{"compound": "VRu3Ir2", "space_group": "P1", "method": "r2SCAN", "crystallographic density Dx [g/cm^3]": 15.02, "energy relative to competing phases [meV atom⁻¹]": -3, "atomization energy per atom [eV atom⁻¹]": 6.60, "DOS at the Fermi level [per eV per atom]": 0.61}
{"compound": "MoReO6", "space_group": "P4/mmm", "method": "r2SCAN", "crystallographic density Dx [g/cm^3]": 5.87, "energy relative to competing phases [meV atom⁻¹]": 41, "atomization energy per atom [eV atom⁻¹]": 5.65, "DOS at the Fermi level [per eV per atom]": 0.16}
{"compound": "Ra₂InSb₂F", "space_group": "P4₂/mcm", "method": "r2SCAN+rVV10", "crystallographic density Dx [g/cm^3]": 6.67, "atomization energy per atom [eV atom⁻¹]": 3.77}
{"compound": "Y₂CTe", "space_group": "R3̄m", "method": "r2SCAN+rVV10", "crystallographic density Dx [g/cm^3]": 5.94, "atomization energy per atom [eV atom⁻¹]": 5.84, "DOS at the Fermi level [per eV per atom]": 0.083}
{"compound": "Zn₅B₁₂N₂", "space_group": "R3̄m", "method": "r2SCAN", "crystallographic density Dx [g/cm^3]": 4.36, "energy relative to competing phases [meV atom⁻¹]": 247, "atomization energy per atom [eV atom⁻¹]": 4.85, "DOS at the Fermi level [per eV per atom]": 0.11}
{"compound": "Sc₂Os", "space_group": "Fd3̄m", "method": "r2SCAN", "crystallographic density Dx [g/cm^3]": 8.08, "energy relative to competing phases [meV atom⁻¹]": 122, "atomization energy per atom [eV atom⁻¹]": 5.71, "DOS at the Fermi level [per eV per atom]": 0.61}
{"compound": "Ti₂HgBC", "space_group": "R3̄m", "system": "no spin", "method": "r2SCAN", "crystallographic density Dx [g/cm^3]": 8.44, "atomization energy per atom [eV atom⁻¹]": 5.53, "DOS at the Fermi level [per eV per atom]": 0.225}
{"compound": "SnGeSe₂", "space_group": "Pmc2₁", "method": "r2SCAN+rVV10", "crystallographic density Dx [g/cm^3]": 5.73, "energy relative to competing phases [meV atom⁻¹]": 21, "atomization energy per atom [eV atom⁻¹]": 3.57}
{"compound": "CuHg₂InSe₄", "space_group": "Cm", "method": "r2SCAN+rVV10", "crystallographic density Dx [g/cm^3]": 7.03, "energy relative to competing phases [meV atom⁻¹]": 32, "atomization energy per atom [eV atom⁻¹]": 2.75}
{"compound": "B1 lanthanum arsenide", "method": "r2SCAN+rVV10", "crystallographic density Dx [g/cm^3]": 6.03, "atomization energy per atom [eV atom⁻¹]": 5.48, "DOS at the Fermi level [per eV per atom]": 0.02, "experimental value": "cohesive energy = 1039 kJ/mol (heats of formation)"}
{"compound": "CsPt₃In₅Ga", "space_group": "Pmmn", "method": "r2SCAN+rVV10", "crystallographic density Dx [g/cm^3]": 9.02, "atomization energy per atom [eV atom⁻¹]": 4.00, "DOS at the Fermi level [per eV per atom]": 0.438}
{"compound": "sodium octafluorotantalate", "space_group": "C2/c", "method": "r2SCAN", "crystallographic density Dx [g/cm^3]": 4.60, "energy relative to competing phases [meV atom⁻¹]": -43, "atomization energy per atom [eV atom⁻¹]": 4.85}